[SCAN] Al1 Ga1 In10 N12 (#121): ΔH_mix relative to In5AlN6 (P-4m2) and In5GaN6 (P-4m2) = -0.130 meV per atom